Simulation summary

- MgFeRhO$_{4}$ [Imma]: r2SCAN+U K$_{0}$ 192 GPa
- NaLi2Bi [Fm-3m], temperature: 300, bands: hse06, carriers: electrons, doping: 19: AMSET without the carriers' screening of phonons (r2SCAN's bands fitted to HSE06's, with spin-orbit coupling) AMSET-predicted Seebeck coefficient α at room temperature for 10¹⁹ cm⁻³ electron doping -220 μV/K, (S²σ)_max (n-type, T = 300 K, AMSET) 10.3 μW/(cm K²), AMSET-calculated best-axis power factor (PF) at room temperature, maximized over electron concentration 10.3 μW/(cm K²), n-type power factor anisotropy at room temperature (AMSET, best-axis peak over worst-axis value at the same doping) 1.0, ZT at optimal n-type doping (T = 300 K, assumed κ$_{L}$) 0.24
- Rb$_{3}$Ag$_{2}$GaSe$_{4}$ [P2$_{1}$/c], temperature: 300: Boltzmann equation in PET-MAD, on a structure that the potential relaxed and DFT didn't directionally averaged lattice contribution to the thermal conductivity at room temperature (MLFF + BTE) 0.27 W/mK, highest principal lattice thermal conductivity at room temperature from the Peierls–Boltzmann equation with a machine-learned force field 0.29 W/mK, min. principal κ$_{L}$ (300 K, BTE, MLIP) 0.25 W/mK, ratio of maximum to minimum directional lattice thermal conductivity at room temperature from the Boltzmann transport equation with a machine learning interatomic potential 1.14, isotropic average of κ$_{l}$ at room temperature in the absence of isotopic disorder (MLFF-based Boltzmann transport calculation) 0.27 W/mK, mean relative phonon linewidth at room temperature (BTE, machine-learning potential) 6.56 %
- RbSr$_{10}$SnSb$_{9}$ [Iba2], temperature: 300: Boltzmann equation in PET-MAD, on a structure that the potential relaxed and DFT didn't ratio of coherences' conductivity κ$_{C}$ to total lattice thermal conductivity at room temperature (Boltzmann equation, machine-learned force field) 57.42 %, τ$_{4ph}$⁻¹/τ$_{tot}$⁻¹ for heat-carrying phonons at room temperature (machine-learned potential, Boltzmann equation) 11.8 %, mean free path above which phonons carry half of the heat at room temperature (Boltzmann transport, machine-learned potential) 12.0 nm, lattice thermal conductivity along the a axis at room temperature from the Boltzmann transport equation with a machine learning interatomic potential 0.37 W/mK, lattice thermal conductivity along the b axis at room temperature from the Boltzmann transport equation with a machine-learning potential 0.34 W/mK, c-axis lattice thermal conductivity at room temperature from the Boltzmann transport equation with a machine-learned potential 0.38 W/mK